Calculations on the reaction MoH2Cp2* → MoH2(Cp)* + (Cp)* on Si-terminated tetragonal MoSi2(112) with harmonic transition-state theory on RPBE//rev-vdW-DF2 (remark: the surface itself rearranges; DFT didn't follow the whole path) yield a base-10 logarithm of the per-site reverse rate constant in s⁻¹ at 300 °C and unit coverages of -5.8.
Calculations on the reaction MoO(CH3)Cl2* → MoO(CH3)Cl* + Cl* on Mo(110) with harmonic transition-state theory on RPBE//rev-vdW-DF2 yield a base-10 logarithm of the per-site reverse rate constant in s⁻¹ at 300 °C and unit coverages of 8.3.
Calculations on the elementary step Ru(cyclo[C(CH2CH2)CHCHCHCHCH])(CH2CHCHCH2)(ads) → Ru(CH2CHCHCH2)(ads) + cyclo[C(CH2CH2)CHCHCHCHCH](ads) on the Ru(10-15) surface with harmonic transition-state theory on optB88-vdW//rev-vdW-DF2 (remark: the same calculation in rev-vdW-DF2 missed its lab check on barriers; the barrier may be too low, as DFT didn't follow the whole path) yield a base-10 logarithm of the per-site reverse rate constant in s⁻¹ at 300 °C and unit coverages of 5.7.